First-principles data

PBEsol (partly with r2SCAN force constants) + T-matrix and Boltzmann transport gives interstitial Ar in cubic diamond (C) (neutral charge state, defect density 1×10²⁰ cm⁻³) (remark: the same calculation in r2SCAN missed its lab check; from a small supercell, whose images affect the defect strongly) a mean phonon-defect scattering rate from the force-constant change alone (4 THz) of 0.12 ns⁻¹, a mean phonon-defect scattering rate from the force-constant change alone (6 THz) of 0.71 ns⁻¹, a mean phonon-defect scattering rate from the force-constant change alone (8 THz) of 10 ns⁻¹, a mean phonon-defect scattering rate from the force-constant change alone (12 THz) of 25 ns⁻¹, a mean phonon-defect scattering rate from the force-constant change alone (16 THz) of 98 ns⁻¹ and a mean phonon-defect scattering rate from the force-constant change alone (24 THz) of 150 ns⁻¹.

HSE06 (partly with r2SCAN force constants) + T-matrix and Boltzmann transport gives Cu on the C site in 3C-SiC (F$\bar{4}$3m, #216) (q = +2, S = 1/2, n$_{def}$ = 1 × 10²⁰ cm⁻³, no scattering by free electrons or holes) (remark: the same calculation in r2SCAN missed its lab check on dopants that give free carriers; the defect's scattering is probably a little low; leaves out scattering by the defect's spin or reorientation; rough, as its electronic state depends on the k-points) a mean phonon-defect scattering rate from the force-constant change alone (2 THz) of 2.3 ns⁻¹, a mean phonon-defect scattering rate from the force-constant change alone (3 THz) of 39 ns⁻¹, a mean phonon-defect scattering rate from the force-constant change alone (4 THz) of 400 ns⁻¹, a mean phonon-defect scattering rate from the force-constant change alone (6 THz) of 200 ns⁻¹, a mean phonon-defect scattering rate from the force-constant change alone (8 THz) of 170 ns⁻¹ and a mean phonon-defect scattering rate from the force-constant change alone (12 THz) of 140 ns⁻¹.

r2SCAN + T-matrix and Boltzmann transport gives Cr on the Ga site in ZnInGaO$_{4}$ (R3m, #160) (ordered structure, charge state +1, 2 unpaired electrons, free-carrier scattering neglected, defect concentration 1 × 10²⁰ cm⁻³) (remark: this method missed its lab check on dopants that give free carriers; the defect's scattering is probably a little low; leaves out scattering by the defect's spin or reorientation; the real, disordered material conducts heat much less well) a mean phonon-defect scattering rate from the force-constant change alone (0.5 THz) of 0.0041 ns⁻¹.

r2SCAN + T-matrix and Boltzmann transport gives Mn on Al's site in AlSb (F-43m) (charge -1, 5 unpaired electrons, no free-carrier scattering, 1e20 defects/cm³) (remark: this method missed its lab check on dopants that give free carriers; the defect's scattering is probably a little low; leaves out scattering by the defect's spin or reorientation) a mean phonon-defect scattering rate from the force-constant change alone (0.5 THz) of 0.039 ns⁻¹, a mean phonon-defect scattering rate from the force-constant change alone (1 THz) of 0.88 ns⁻¹, a mean phonon-defect scattering rate from the force-constant change alone (1.5 THz) of 17 ns⁻¹, a mean phonon-defect scattering rate from the force-constant change alone (2 THz) of 51 ns⁻¹ and a mean phonon-defect scattering rate from the force-constant change alone (3 THz) of 31 ns⁻¹.

r2SCAN + T-matrix and Boltzmann transport gives interstitial Na in B4 ZnO (+1 charge state, 1 × 10²⁰ defects per cm³, excluding phonon scattering by free carriers) (remark: this method missed its lab check on dopants that give free carriers; the defect's scattering is probably a little low; the longest shear waves are probably too slow) a mean phonon-defect scattering rate from the force-constant change alone (0.5 THz) of 0.045 ns⁻¹ and a mean phonon-defect scattering rate from the force-constant change alone (1 THz) of 0.59 ns⁻¹.

r2SCAN + T-matrix and Boltzmann transport predicts that interstitial Cl in cubic BN (+1 charge state, 1 × 10²⁰ defects per cm³, excluding phonon scattering by free carriers) (remark: this method missed its lab check on dopants that give free carriers; the defect's scattering is probably a little low; rough, as a distortion around the defect is nearly unstable) has a mean phonon-defect scattering rate from the force-constant change alone (3 THz) of 200 ns⁻¹, a mean phonon-defect scattering rate from the force-constant change alone (4 THz) of 830 ns⁻¹, a mean phonon-defect scattering rate from the force-constant change alone (6 THz) of 110 ns⁻¹, a mean phonon-defect scattering rate from the force-constant change alone (8 THz) of 65 ns⁻¹, a mean phonon-defect scattering rate from the force-constant change alone (12 THz) of 90 ns⁻¹ and a mean phonon-defect scattering rate from the force-constant change alone (16 THz) of 150 ns⁻¹.

HSE06 (partly with r2SCAN force constants) + T-matrix and Boltzmann transport predicts that interstitial Pt in 2H-AlN (neutral charge state, defect density 1×10²⁰ cm⁻³) (remark: the same calculation in r2SCAN missed its lab check) has a mean phonon-defect scattering rate from the force-constant change alone (2 THz) of 0.83 ns⁻¹, a mean phonon-defect scattering rate from the force-constant change alone (3 THz) of 5.3 ns⁻¹, a mean phonon-defect scattering rate from the force-constant change alone (4 THz) of 25 ns⁻¹, a mean phonon-defect scattering rate from the force-constant change alone (6 THz) of 180 ns⁻¹, a mean phonon-defect scattering rate from the force-constant change alone (8 THz) of 170 ns⁻¹ and a mean phonon-defect scattering rate from the force-constant change alone (12 THz) of 200 ns⁻¹.

HSE06 (partly with r2SCAN force constants) + T-matrix and Boltzmann transport predicts that interstitial H in monoclinic ZrO$_{2}$ (P2$_{1}$/c, #14) (+1 charge state, 1 × 10²⁰ defects per cm³, excluding phonon scattering by free carriers) (remark: the same calculation in r2SCAN missed its lab check on dopants that give free carriers; the defect's scattering is probably a little low; the host's anharmonic force constants fit less well than usual) has a mean phonon-defect scattering rate from the force-constant change alone (1.5 THz) of 0.31 ns⁻¹, a mean phonon-defect scattering rate from the force-constant change alone (2 THz) of 0.88 ns⁻¹, a mean phonon-defect scattering rate from the force-constant change alone (4 THz) of 25 ns⁻¹, a mean phonon-defect scattering rate from the force-constant change alone (6 THz) of 41 ns⁻¹ and a mean phonon-defect scattering rate from the force-constant change alone (8 THz) of 60 ns⁻¹.

HSE06 (partly with r2SCAN force constants) + T-matrix and Boltzmann transport predicts that Rh on the Si site in zincblende GeSi (F$\bar{4}$3m, #216) (modeled as ordered, uncharged defects at 1E20/cm³, 1 unpaired e⁻ each) (remark: the same calculation in r2SCAN missed its lab check; leaves out scattering by the defect's spin or reorientation; rough, as its electronic state depends on the k-points; the real, disordered material conducts heat much less well) has a mean phonon-defect scattering rate from the force-constant change alone (0.5 THz) of 0.72 ns⁻¹, a mean phonon-defect scattering rate from the force-constant change alone (1 THz) of 50 ns⁻¹, a mean phonon-defect scattering rate from the force-constant change alone (1.5 THz) of 260 ns⁻¹, a mean phonon-defect scattering rate from the force-constant change alone (2 THz) of 51 ns⁻¹, a mean phonon-defect scattering rate from the force-constant change alone (3 THz) of 84 ns⁻¹ and a mean phonon-defect scattering rate from the force-constant change alone (4 THz) of 82 ns⁻¹.

r2SCAN + T-matrix and Boltzmann transport gives Ni on the Ga site in alpha-Ga$_{2}$O$_{3}$ (R$\bar{3}$c, #167) (defect conc. 1E20/cm3, q = -1, 2 unpaired e⁻, excl. free-carrier scattering) (remark: this method missed its lab check on dopants that give free carriers; the defect's scattering is probably a little low; leaves out scattering by the defect's spin or reorientation) a mean phonon-defect scattering rate from the force-constant change alone (1.5 THz) of 0.074 ns⁻¹, a mean phonon-defect scattering rate from the force-constant change alone (2 THz) of 0.29 ns⁻¹, a mean phonon-defect scattering rate from the force-constant change alone (3 THz) of 2.4 ns⁻¹, a mean phonon-defect scattering rate from the force-constant change alone (4 THz) of 14 ns⁻¹, a mean phonon-defect scattering rate from the force-constant change alone (6 THz) of 12 ns⁻¹ and a mean phonon-defect scattering rate from the force-constant change alone (8 THz) of 24 ns⁻¹.

PBEsol (partly with r2SCAN force constants) + T-matrix and Boltzmann transport gives Sb on the Zn site in ZnTe (F$\bar{4}$3m, #216) (+1 charge state, 1 × 10²⁰ defects per cm³, excluding phonon scattering by free carriers) (remark: the same calculation in r2SCAN missed its lab check on dopants that give free carriers; the defect's scattering is probably a little low; from a small supercell, whose images affect the defect strongly) a mean phonon-defect scattering rate from the force-constant change alone (0.5 THz) of 1.2 ns⁻¹, a mean phonon-defect scattering rate from the force-constant change alone (1 THz) of 150 ns⁻¹, a mean phonon-defect scattering rate from the force-constant change alone (1.5 THz) of 51 ns⁻¹ and a mean phonon-defect scattering rate from the force-constant change alone (2 THz) of 36 ns⁻¹.

r2SCAN + T-matrix and Boltzmann transport gives Fe on Al's site in zinc-blende AlP (F-43m) (neutral, 5 unpaired electrons, 1e20 defects/cm³) (remark: this method missed its lab check; leaves out scattering by the defect's spin or reorientation) a mean phonon-defect scattering rate from the force-constant change alone (1 THz) of 0.038 ns⁻¹, a mean phonon-defect scattering rate from the force-constant change alone (1.5 THz) of 0.20 ns⁻¹, a mean phonon-defect scattering rate from the force-constant change alone (2 THz) of 0.66 ns⁻¹, a mean phonon-defect scattering rate from the force-constant change alone (3 THz) of 3.7 ns⁻¹, a mean phonon-defect scattering rate from the force-constant change alone (4 THz) of 14 ns⁻¹ and a mean phonon-defect scattering rate from the force-constant change alone (6 THz) of 33 ns⁻¹.

r2SCAN + T-matrix and Boltzmann transport predicts that Ni on the B site in cubic BAs (+1 charge state, 1 × 10²⁰ defects per cm³, excluding phonon scattering by free carriers) (remark: this method missed its lab check on dopants that give free carriers; rough, as its electronic state depends on the k-points) has a mean phonon-defect scattering rate from the force-constant change alone (1.5 THz) of 6.1 ns⁻¹, a mean phonon-defect scattering rate from the force-constant change alone (2 THz) of 37 ns⁻¹, a mean phonon-defect scattering rate from the force-constant change alone (3 THz) of 190 ns⁻¹, a mean phonon-defect scattering rate from the force-constant change alone (4 THz) of 110 ns⁻¹, a mean phonon-defect scattering rate from the force-constant change alone (6 THz) of 75 ns⁻¹ and a mean phonon-defect scattering rate from the force-constant change alone (8 THz) of 75 ns⁻¹.

r2SCAN + T-matrix and Boltzmann transport gives interstitial As in zinc-blende GaP (F-43m) (charge -1, no free-carrier scattering, 1e20 defects/cm³) (remark: this method missed its lab check on dopants that give free carriers; the defect's scattering is probably a little low) a mean phonon-defect scattering rate from the force-constant change alone (0.5 THz) of 0.14 ns⁻¹, a mean phonon-defect scattering rate from the force-constant change alone (1 THz) of 3.7 ns⁻¹, a mean phonon-defect scattering rate from the force-constant change alone (1.5 THz) of 60 ns⁻¹, a mean phonon-defect scattering rate from the force-constant change alone (2 THz) of 150 ns⁻¹ and a mean phonon-defect scattering rate from the force-constant change alone (3 THz) of 91 ns⁻¹.

PBEsol (partly with r2SCAN force constants) + T-matrix and Boltzmann transport predicts that K on a lattice site in diamond cubic Si (Fd$\bar{3}$m, #227) (q = 0, 1 unpaired e⁻, off-site K, n$_{def}$ = 1 × 10²⁰ cm⁻³) (remark: the same calculation in r2SCAN missed its lab check; leaves out scattering by the defect's spin or reorientation; from a small supercell, whose images affect the defect strongly; rough, as an atom is too loosely held to be harmonic; rough, as it relaxed to another structure than r2SCAN's; that move may be an artifact of one k-point; sensitive to a small gap between the defect's levels) has a mean phonon-defect scattering rate from the force-constant change alone (1 THz) of 1.7 ns⁻¹, a mean phonon-defect scattering rate from the force-constant change alone (1.5 THz) of 36 ns⁻¹, a mean phonon-defect scattering rate from the force-constant change alone (2 THz) of 270 ns⁻¹, a mean phonon-defect scattering rate from the force-constant change alone (3 THz) of 170 ns⁻¹, a mean phonon-defect scattering rate from the force-constant change alone (4 THz) of 180 ns⁻¹ and a mean phonon-defect scattering rate from the force-constant change alone (6 THz) of 170 ns⁻¹.

r2SCAN + T-matrix and Boltzmann transport gives Te on Ge's site in diamond-cubic Ge (Fd-3m) (charge +1, 1 unpaired electron, no free-carrier scattering, 1e20 defects/cm³) (remark: this method missed its lab check on dopants that give free carriers; leaves out scattering by the defect's spin or reorientation; sensitive to a small gap between the defect's levels) a mean phonon-defect scattering rate from the force-constant change alone (0.5 THz) of 0.049 ns⁻¹, a mean phonon-defect scattering rate from the force-constant change alone (1 THz) of 0.95 ns⁻¹, a mean phonon-defect scattering rate from the force-constant change alone (1.5 THz) of 8.3 ns⁻¹, a mean phonon-defect scattering rate from the force-constant change alone (2 THz) of 50 ns⁻¹, a mean phonon-defect scattering rate from the force-constant change alone (3 THz) of 26 ns⁻¹ and a mean phonon-defect scattering rate from the force-constant change alone (4 THz) of 9.8 ns⁻¹.

HSE06 (partly with r2SCAN force constants) + T-matrix and Boltzmann transport gives Be on the Sn site in rutile SnO$_{2}$ (P4$_{2}$/mnm, #136) (charge state -2, off-center Be, free-carrier scattering neglected, defect concentration 1×10²⁰ cm⁻³) (remark: the same calculation in r2SCAN missed its lab check on dopants that give free carriers; the defect's scattering is probably a little low) a mean phonon-defect scattering rate from the force-constant change alone (1.5 THz) of 7.7 ns⁻¹, a mean phonon-defect scattering rate from the force-constant change alone (2 THz) of 120 ns⁻¹, a mean phonon-defect scattering rate from the force-constant change alone (3 THz) of 120 ns⁻¹, a mean phonon-defect scattering rate from the force-constant change alone (4 THz) of 93 ns⁻¹, a mean phonon-defect scattering rate from the force-constant change alone (6 THz) of 130 ns⁻¹ and a mean phonon-defect scattering rate from the force-constant change alone (8 THz) of 100 ns⁻¹.

HSE06 (partly with r2SCAN force constants) + T-matrix and Boltzmann transport gives P on the Se site in cubic ZnSe (-1 charge state, 1 × 10²⁰ defects per cm³, excluding phonon scattering by free carriers) (remark: the same calculation in r2SCAN missed its lab check on dopants that give free carriers; the defect's scattering is probably a little low) a mean phonon-defect scattering rate from the force-constant change alone (0.5 THz) of 0.0013 ns⁻¹, a mean phonon-defect scattering rate from the force-constant change alone (1 THz) of 0.055 ns⁻¹, a mean phonon-defect scattering rate from the force-constant change alone (1.5 THz) of 1.4 ns⁻¹, a mean phonon-defect scattering rate from the force-constant change alone (2 THz) of 12 ns⁻¹ and a mean phonon-defect scattering rate from the force-constant change alone (3 THz) of 10 ns⁻¹.

r2SCAN + T-matrix and Boltzmann transport gives interstitial Ni in zinc-blende BP (F-43m) (charge +1, 1 unpaired electron, no free-carrier scattering, 1e20 defects/cm³) (remark: this method missed its lab check on dopants that give free carriers; leaves out scattering by the defect's spin or reorientation; sensitive to a small gap between the defect's levels) a mean phonon-defect scattering rate from the force-constant change alone (1.5 THz) of 0.15 ns⁻¹, a mean phonon-defect scattering rate from the force-constant change alone (2 THz) of 0.50 ns⁻¹, a mean phonon-defect scattering rate from the force-constant change alone (3 THz) of 2.9 ns⁻¹, a mean phonon-defect scattering rate from the force-constant change alone (4 THz) of 12 ns⁻¹, a mean phonon-defect scattering rate from the force-constant change alone (6 THz) of 85 ns⁻¹ and a mean phonon-defect scattering rate from the force-constant change alone (8 THz) of 82 ns⁻¹.

r2SCAN + T-matrix and Boltzmann transport predicts that Mo on the In site in bixbyite In$_{2}$O$_{3}$ (C2-symmetric In site, q = +2, 1 unpaired electron(s), no free-carrier scattering, 1×10²⁰ cm⁻³) (remark: this method missed its lab check on dopants that give free carriers; the defect's scattering is probably a little low; leaves out scattering by the defect's spin or reorientation) has a mean phonon-defect scattering rate from the force-constant change alone (0.5 THz) of 0.025 ns⁻¹, a mean phonon-defect scattering rate from the force-constant change alone (1 THz) of 0.38 ns⁻¹, a mean phonon-defect scattering rate from the force-constant change alone (1.5 THz) of 1.9 ns⁻¹, a mean phonon-defect scattering rate from the force-constant change alone (2 THz) of 7.1 ns⁻¹, a mean phonon-defect scattering rate from the force-constant change alone (3 THz) of 57 ns⁻¹ and a mean phonon-defect scattering rate from the force-constant change alone (4 THz) of 68 ns⁻¹.

r2SCAN + T-matrix and Boltzmann transport gives B on the O site in wurtzite BeO (P6$_{3}$mc, #186) (-3 charge state, 1 × 10²⁰ defects per cm³, excluding phonon scattering by free carriers) (remark: this method missed its lab check on dopants that give free carriers; the defect's scattering is probably a little low) a mean phonon-defect scattering rate from the force-constant change alone (3 THz) of 1.7 ns⁻¹, a mean phonon-defect scattering rate from the force-constant change alone (4 THz) of 6.6 ns⁻¹, a mean phonon-defect scattering rate from the force-constant change alone (6 THz) of 120 ns⁻¹, a mean phonon-defect scattering rate from the force-constant change alone (8 THz) of 120 ns⁻¹, a mean phonon-defect scattering rate from the force-constant change alone (12 THz) of 230 ns⁻¹ and a mean phonon-defect scattering rate from the force-constant change alone (16 THz) of 270 ns⁻¹.